Task: estimate the HSE06 result for an O vacancy holding two H in amorphous In-Ga-Zn oxide (In:Ga:Zn = 1:1:4) (remark: a learned potential made the glass; not checked against measurements).
Answer: standard deviation over sites of the lowest single-hop barrier (charge 0, from two H on metals to one H on metal and a hydroxyl) 0.24 eV

Q: What does HSE06 give for one F atom replacing one O atom in amorphous In-Ga-Zn oxide (In:Ga:Zn atomic ratio 2:2:1) (remark: a learned potential made the glass; not checked against measurements; a lower hop is often missed; one hop doesn't show how mobile it is)?
A: The standard deviation over sites of the lowest single-hop barrier (charge +1, F moves to another place) is 0.48 eV.

Q: What does DD-PBE0 give for oxygen vacancy in amorphous In–Zn–O (In:Zn = 2:1) (remark: a learned potential made the glass; not checked against measurements)?
A: The standard deviation over sites of the lowest single-hop barrier (charge +2, the vacancy moves) is 0.23 eV.

Task: estimate the HSE06 (relaxed in HSE06) result for substitutional F on the O site in amorphous In-Ga-O (In:Ga = 1:1) (remark: a learned potential made the glass; not checked against measurements; a lower hop is often missed; one hop doesn't show how mobile it is).
Answer: standard deviation over sites of the lowest single-hop barrier (charge +1, F moves to another place) 0.70 eV